Simulation summary

Formula; Space group; Method; Enthalpy of formation [eV per atom]
VAu; Pm-3m; PBEsol; 0.16